{"formula": "single Fe adatom on clean AlN(10-10)", "case": "unreacted adsorbed state", "xc": "rev-vdW-DF2", "remark": "the same calculation in r2SCAN+rVV10 missed its lab check", "adsorption energy relative to the isolated gas-phase atom (positive = exothermic) [eV]": 2.54}
{"formula": "CH2C(C)CH adsorbed on Al/Ru-terminated RuAl(110)", "xc": "optB88-vdW//rev-vdW-DF2", "remark": "the same calculation in rev-vdW-DF2 missed its lab check", "formation energy w.r.t. CH4(g) + H2(g) [eV]": 4.74}
{"formula": "hexagonal La2O3", "sg": "P-3m1, #164", "case": "complex formed by a Si-for-La substitution and an Al-for-La substitution, charge -1, C1 symmetry, local vibrational mode: the 2nd highest of 7, mainly a stretch of O-Si", "xc": "DFT (r2SCAN)", "remark": "the structure may be metastable in r2SCAN", "squared amplitude of the normalised mass-weighted eigenvector on one O atom at a distance of 1.71 Å from the defect Si": 0.46, "proportion of the vibrational mode's kinetic energy localised on the silicon of the defect": 0.33, "squared amplitude of the normalised mass-weighted eigenvector on one O atom at a distance of 1.77 Å from the defect Al": 0.08, "proportion of the vibrational mode's kinetic energy localised on the aluminum of the defect": 0.06, "squared amplitude of the normalised mass-weighted eigenvector on one O atom at a distance of 1.72 Å from the defect Si": 0.02, "inclination to the c axis of the motion of the silicon atom in the defect [deg]": 67}
{"formula": "β-Ga2O3", "sg": "C2/m, #12", "case": "Os-for-Ga substitution, charge +1, spin 1, on the Ga site with 6 O at a mean 2.00 Å, about Cs symmetry, nucleus: Ga with 4 O at 1.82 to 1.88 Å, 3.38 Å from the atom with the most spin, mean of 2 alike", "xc": "hybrid DFT (HSE06)", "remark": "the sign means little, as η is near 1", "⁶⁹Ga quadrupole coupling constant [MHz]": -22.6, "quadrupole asymmetry parameter": 0.99}
{"formula": "TiTaN2", "sg": "I41/amd, #141", "case": "Ag-for-N substitution, ordered alloy", "xc": "optB86b-vdW on r²SCAN geometries", "remark": "not checked against measurements", "Ag impurity formation energy, referenced to bulk Ag and N2 [eV]": 8.15}
{"formula": "first transition state in the aqueous cleavage of the Si-N bond of SiCl(OH)2-NHSiH3 (a cluster model of nitride with leftover Cl) by HF with HCl", "case": "3 further explicit waters, etchant at 1 mol/L, its parts already together, associative path; at this point: Si-F forms", "xc": "ωB97M-V/SMD//B3LYP-D4", "Si–N(leaving group) Wiberg bond index": 0.57, "intrinsic atomic orbital partial charge on the central silicon atom [e]": 1.75, "intrinsic atomic orbital (IAO) charge of the departing nitrogen [e]": -0.97, "Wiberg bond index of the forming Si–F bond": 0.16}
{"formula": "Pd in place of one Ti atom in the top plane of the Ti(0001) surface", "xc": "rev-vdW-DF2", "remark": "this method missed its lab check on pure metals; magnetic, but relaxed without spin", "reaction energy ΔE for host + Pd(s) → Pd-substituted host + Ti(s) [eV]": -1.40, "E_segr from a like site at 4.5 Å depth to this site (negative if exothermic) [eV]": -0.40}
{"formula": "zincblende ZnS", "sg": "F-43m, #216", "case": "B in an interstitial position, ground-state configuration along the migration path", "xc": "DFT (r2SCAN)", "remark": "a rival form or path lies close; not checked against measurements", "relaxation volume at charge -1, Fermi level at the top of the valence band [Å3]": 17.9, "ΔV_rel (q = -1, EF = EC) [Å3]": 8.5}
{"formula": "the reaction Hf(N(CH3)2)(NH2)(Cp)* → Hf(N(CH3)2)(Cp)* + NH2* on Hf/N-terminated HfN(100)", "xc": "optB88-vdW//rev-vdW-DF2", "remark": "the same calculation in rev-vdW-DF2 missed its lab check", "reaction barrier measured from the adsorbed reactant [eV]": 1.07}
{"formula": "IrO2", "sg": "P42/mnm", "case": "interstitial S, S takes a site of O and pushes that atom out, under 1 bar of S2, if no compound forms", "xc": "PBEsol on rescaled r²SCAN geometries", "remark": "not checked against measurements", "common logarithm of the equilibrium S-to-host atom ratio in solid solution at 100 °C": -50.7, "common logarithm of the equilibrium S-to-host atom ratio in solid solution at 400 °C": -30.6, "common logarithm of the equilibrium S-to-host atom ratio in solid solution at 800 °C": -21.2}
{"formula": "diamond cubic Si", "case": "complex formed by a native Si interstitial and a substitutional Bi dopant, total magnetic moment 1 μB for q = +2 and 0 μB for q = +1, metastable configuration at q = +1", "xc": "hybrid DFT (HSE06)", "remark": "one charge is never the lowest (negative U); it has rearranged away from the named sites; the pair isn't bound at some charges", "(2+/+) thermodynamic transition level above the valence band edge [eV]": 0.45, "(2+/+) thermodynamic transition level below the conduction band edge [eV]": 0.69}
{"formula": "a-InGaZnO (In:Ga:Zn = 2:1:3)", "case": "In atom (with a share of the trapped electrons; neighbours O at 2.06, 2.09, 2.14 and 2.24 Å; nearest metal Zn at 3.13 Å; 2.09 Å from the defect) at an O vacancy (charge 0; the missing O was bonded to 3 In and 1 Zn; nearest metals Zn at 1.9 Å, In at 1.9 Å, In at 2.1 Å, In at 2.3 Å and Ga at 3.3 Å)", "xc": "DFT (r2SCAN)", "remark": "not checked against measurements; a learned potential made the glass; with the core hole its sign may differ", "In 1s binding energy shift in the initial-state approximation, relative to the In mean in the pristine film [eV]": 0.48, "initial-state In 1s core-level binding energy shift relative to the same atom in the defect-free structure [eV]": 0.33}
{"formula": "interfacial Ge at coincident Mo(110)/3C-SiC(111) (Si-terminated)", "case": "solute occupying an Mo site 3.1 Å from the interface plane, one per 0.84 nm², surface cells matched 6:5, rotated by 19.5°, SiC strained 2.3% and 0.2%", "xc": "DFT (r2SCAN)", "remark": "not checked against measurements; an idealized interface, with no sites tried inside the SiC", "segregation energy ΔE_seg from a bulk Mo substitutional site (negative if bound) [eV]": -0.16}
{"formula": "individual Pt atom on the (0001) surface of Zr", "xc": "RPBE", "remark": "the same calculation in r2SCAN+rVV10 missed its lab check on barriers; the program warned about an electronic state; the slab's magnetism may be an artefact", "hopping barrier along the easiest diffusion direction [eV]": 0.285}
{"formula": "reaction Ti(CH3)2Cp2(g) + 31/3 SiH2Cl2(g) → TiSi2(s) + 25/3 SiCl2(g) + 6 C2H4(g) + 13/3 H2(g) + 4 HCl(g)", "xc": "r²SCAN+rVV10//rev-vdW-DF2", "remark": "this method missed its lab check, putting depositions too far uphill", "reaction energy from total electronic energies [eV]": 18.83, "reaction free energy at 200 °C with each gas at 1 bar [eV]": 10.47, "reaction free energy at 300 °C with each gas at 1 bar [eV]": 8.80, "reaction free energy at 400 °C with each gas at 1 bar [eV]": 7.15}
{"formula": "PtAl2", "sg": "Fm-3m, #225", "case": "fluorite structure, equibiaxial tensile strain in the (100) plane, relaxed along the plane normal", "xc": "DFT (r2SCAN)", "remark": "past the first instability in r2SCAN", "length of the most stretched Al–Al bond at 24% biaxial strain [Å]": 3.657, "length of the most stretched Al–Al bond at 26% biaxial strain [Å]": 3.716, "length of the most stretched Al–Al bond at 28% biaxial strain [Å]": 3.775, "length of the most stretched Al–Al bond at 30% biaxial strain [Å]": 3.834}
{"formula": "originally pristine α-quartz SiO2(0001) siloxane surface that has adsorbed 2.8 HBr per square nanometer", "case": "removal of one surface atom as H2O(g), in-plane supercell area: 1.44 nm2", "xc": "r²SCAN+rVV10", "remark": "not checked against measurements; a rebuilt layer, which a real surface needn't reach; an upper bound", "energy required for removal at the least strongly held site found, any ligands being taken from the surface [eV]": 1.68}
{"formula": "CoAl", "sg": "Pm-3m", "case": "randomly placed interstitial O atoms, 6.1 per 100 lattice sites, begun with parallel moments", "xc": "LDA on PBEsol geometries", "remark": "the interstitials may not be on their most stable site; not fully relaxed", "Fermi-level DOS per atom [states/(eV atom)]": 0.44}
{"formula": "Si3N4", "case": "primary N recoil, β-Si3N4, 3-fold-axis site, 3-coordinated (Si), 182 atoms at 0 K, PKA driven about 3° off a bond line toward the neighbour on it, 3° from the nearest bond, 87° from [0001], 0.1 Å impact parameter on the Si atom 1.7 Å ahead, single MD trajectory, ER = 56.3 eV", "xc": "r²SCAN molecular dynamics", "number of displaced atoms remaining (interstitial, off-site or antisite)": 7, "number of atoms that replaced another atom of the same element": 0.00, "final displacement of the primary knock-on atom [Å]": 3.3}
{"formula": "uncovered Al(111) surface", "case": "reaction Si2H6 → SiH3* + SiH3* (dissociative adsorption), 1.10 nm² simulation cell", "xc": "r²SCAN+rVV10", "remark": "this method missed its lab check on barriers; a lower path may exist; other bonds change too", "energy barrier of the reverse step [eV]": 1.17}
{"formula": "Mo(110)/wz-Al0.67Sc0.33N(0001)/Mo(110) heterostructure under short-circuit conditions", "case": "8 cation planes thick, ordered alloy with zigzag chains of the rarer cation, bcc Mo strained to fit the film, abrupt single-domain model, with Nb in place of the metal of the electrode's first plane at its top interface, polarized toward the top interface", "xc": "TASK on r²SCAN+rVV10 geometries", "remark": "the same calculation in HSE06 missed its lab check", "electron injection barrier at the electrode from which the polarization points away [eV]": 1.38, "electron Schottky barrier height with polarization pointing toward the interface [eV]": 1.71, "hole barrier height for polarization directed away from the interface [eV]": 2.60, "hole barrier height for polarization directed toward the interface [eV]": 2.27}
{"formula": "amorphous phase of WO3", "case": "one Ar atom, diffusion bottleneck in a single cell, its center 3.4 Å from the closest atom of the guest-free glass, closest contact d(Ar–O) = 3.40 Å", "xc": "r²SCAN on r²SCAN+rVV10 geometries", "remark": "not checked against measurements; a learned potential made the glass; its cells are open ones, with large voids; one of the path's saddles is unconfirmed, so the barrier may be too low; counted from a lower form of the glass", "energy barrier for diffusion along the easiest path through the glass (highest point minus lowest-energy site) [eV]": 0.05}
{"formula": "clean α-Al2O3(1-102) surface", "case": "surface Al atom (bonded to 5 O, and to Cl of the adsorbate; 0.1 Å below the adsorbate-free surface's top heavy atom) beside reacted HCl (split into Cl (on Al) and H (on O)), at a coverage of 0.82/nm²", "xc": "r²SCAN on r²SCAN+rVV10 geometries", "remark": "other products may be lower", "Bader charge on Al in the ground state [e]": 2.50, "Bader charge on core-ionised Al, counting the hole's positive charge [e]": 2.86}
{"formula": "H_O in a-InLaO (In:La = 5:1)", "case": "total charge +1, r(H–In)₁ = 1.88 Å, r(H–In)₂ = 1.89 Å, r(H···O) = 2.63 Å to the nearest O", "xc": "DFT (r2SCAN)", "remark": "a learned potential made the glass; this method's wavenumbers just missed their lab check", "highest hydrogen mode frequency, harmonic [cm⁻¹]": 1527, "net Bader charge of H [e]": -0.46}